First-principles data

1. MoPdTe4 (P21/c): mBEEF atomic volume 23 Å³/atom
2. ZrTaV2GeSi (Pm): PBEsol atomic volume 15 Å³/atom
3. tetragonal Nb4P5 (I4/m): r2SCAN unit-cell edge length a 7.868 Å, lattice parameter c 4.983 Å, theoretical density 5.668 g/cm³, mean NN distance 2.495 Å, shortest Nb nearest-neighbour distance 2.490 Å, longest center-to-vertex distance in the Nb coordination polyhedron 2.615 Å
4. hexagonal calcium cyanamide (P6_3/mmc): r2SCAN calculated lowest direct bandgap 3.967 eV